Calculated properties

Compound & Symmetry & Case & experiment & Method & Remark & Result \\
\hline
Y2TiAl9 & P-3m1 & - & - & r²SCAN & - & cell volume per atom 17.8 Å^3/atom \\
YRu2P2 & I4/mmm & - & - & GGA-PBEsol & - & DOS near EF (about ±0.2 eV) 0.370 states/eV per atom; intraband plasma frequency ωp (isotropic average) 4.307 eV; bare in-plane plasma frequency ωp,ab 3.731 eV; Drude plasma energy ħω_p along the c axis 5.273 eV; product of resistivity and electron mean free path, averaged over directions 15.67 10⁻¹⁶ Ω m²; resistivity–mean free path product in the basal plane 19.12 10⁻¹⁶ Ω m² \\
Fr2BaPbF6 & R3 & - & - & N12 & - & me* 0.86 m_0 \\
Zr2VSi2Ge & Cmmm & - & - & r²SCAN & - & softest optical mode frequency at q = 0 (negative if unstable) -54.86 cm⁻¹ \\
Hf3VN & Pm-3m & - & - & HSE06 & doubtful: it includes the strain energy of another functional's geometry & E_f -0.64 eV per atom \\
GaAlAs2 & P3m1 & (0001) in-plane biaxial strain of +1.5% & - & PBEsol on HSE06 bands + spin-orbit coupling & - & one-third of the trace of the electron mobility tensor at 300 K 3594 cm²/Vs; electron mobility (strain-plane average, 300 K) 4175 cm²/Vs; electron drift mobility at 300 K, perpendicular to the strain plane 2432 cm²/Vs; p-type carrier mobility at 300 K (orientational average) 225.4 cm²/Vs; 300 K average hole mobility in the plane of the applied strain 243.4 cm²/Vs \\
Na2LiTlI4 & Cmmm & (010) in-plane biaxial strain of -1% & - & r²SCAN & without LO-TO splitting & highest phonon wavenumber at q = 0 (without LO–TO splitting) 200 cm⁻¹ \\
Sr2SnS3Se & Ama2 & - & - & PBEsol0+SOC & - & cell volume per atom 27.2 Å^3/atom \\
pyrite-type lead(IV) oxide & - & [110]–[001] shear strain: +1.5% & - & r²SCAN & - & avg. NN distance rNN 2.184 Å; shortest O nearest-neighbour distance 2.178 Å; d_max from O to its first coordination shell 2.205 Å \\
h-BN & P63/mmc & - & thermal conductivity = 25.1 W/(m K) (hexagonal, ceramic, hot-pressed, density 2.0 g/cm3), thermal conductivity = 585 W/(m K) (hexagonal, in the basal plane, bulk, boron-10 isotopically enriched), thermal conductivity = 2.9 W/(m K) (hexagonal (α-BN), along c) & rVV10 & - & softest optical mode frequency at q = 0 (negative if unstable) 50.51 cm⁻¹; orientation-averaged phonon thermal conductivity at 300 K 230.2 W/m·K; lattice thermal conductivity perpendicular to the c axis at 300 K 341.6 W/m·K; c-axis phonon thermal conductivity κph at T = 300 K 7.532 W/m·K; isotopically pure lattice thermal conductivity κ_pure at 300 K, averaged over x, y and z 281.8 W/m·K \\
BaVO2 & R-3m & - & - & LAK & not the ground state & magnetic moment per atom 0.72 Bohr magnetons per atom \\
Mg4AgAl & I422 & - & - & LDA & - & cell volume per atom 19.8 Å^3/atom \\
RbFeIrAs2 & I-4m2 & - & - & HSE06 & - & largest local magnetic moment (spin contribution) 3.182 Bohr magnetons \\
zincblende magnesium selenide & - & - & band gap = 4.05 eV (zinc blende, 300 K) & LAK & - & calculated band-gap energy 3.71 eV \\
chalcopyrite cadmium tin arsenide & - & under uniaxial strain of +3% in the [110] direction & - & PET-OMAD-S+D3(BJ) (machine-learned potential) & - & cell volume per atom 27.4 Å^3/atom \\
NbRuPdCu & Pmmm & - & - & r²SCAN & - & cell volume per atom 14.3 Å^3/atom \\
Ba2Zn3 & R-3m & - & - & GGA-PBEsol & - & resistivity–mean free path product in the basal plane 16.84 10⁻¹⁶ Ω m²; ρλ along the c-axis 31.58 10⁻¹⁶ Ω m²; isotropic Poisson ratio (VRH) 0.393; speed of sound (longitudinal, polycrystalline) 2.561 km s⁻¹; speed of sound (shear waves, polycrystal) 1.076 km s⁻¹; Debye temperature from elastic constants 114.7 K \\
Cs6Br5Cl & P-62m & - & - & GGA-PBEsol & - & calculated band-gap energy 4.32 eV \\
calcite-type indium orthoborate & - & - & - & HSE06 & - & E_f -2.18 eV per atom \\
Li2ThPbSe4 & P2/m & - & - & GGA-PBEsol & without LO-TO splitting & highest phonon wavenumber at q = 0 (without LO–TO splitting) 241 cm⁻¹ \\
LaInF6 & Fm-3m & - & - & HSE06 & - & cell volume per atom 21.4 Å^3/atom \\
W3Sn & Pm-3n & - & - & r²SCAN & - & volumetric mass density 16.68 g/cm³; avg. NN distance rNN 2.631 Å; a 5.110 Å; average W-site bond length (14 nearest neighbors) 2.970 Å \\
Ba2Ag & I4/mmm & - & - & BLYP & doubtful: it relaxed to a cell whose proportions differ from the given one's by over 8% & second-order elastic constant C13 15.93 GPa; second-order elastic constant C33 32.29 GPa; second-order elastic constant C44 10.26 GPa; isotropic Poisson ratio (VRH) 0.313; speed of sound (longitudinal, polycrystalline) 2.651 km s⁻¹; speed of sound (shear waves, polycrystal) 1.383 km s⁻¹ \\
Cu2ZrTe3 & C2/m & at p = 2 GPa & - & GGA-PBEsol & without LO-TO splitting & highest phonon wavenumber at q = 0 (without LO–TO splitting) 245 cm⁻¹ \\